Compound; Space group; Method; Result
CuAg6; I4/mmm, No. 139; r2SCAN; "Cu–Ag nearest-neighbor distance 2.68 Å; closest Ag–Ag contact distance 2.89 Å"
SrIn2Ge2; P-3m1, No. 164; r2SCAN; "strontium electric field gradient (V_zz) 0.73 ×10²¹ V/m²; asymmetry parameter η of the Sr EFG tensor 0.00; magnitude of the Sr quadrupole coupling constant 5.39 MHz; max. NQR freq. (Sr) 0.898 MHz; indium electric field gradient (V_zz) 4.08 ×10²¹ V/m²; asymmetry parameter η of the In EFG tensor 0.00"